First-principles data

compound, case, theory, total spin-up minus spin-down population of the N atoms [electrons], total spin-up minus spin-down population of the Pt atoms [electrons], total spin-up minus spin-down population of the Si atoms [electrons]
β-silicon nitride, "Pt_Si, charge -1, spin 1/2, about C1 symmetry", DD-PBE0 on HSE06 geometries, 0.40, 0.55, 0.05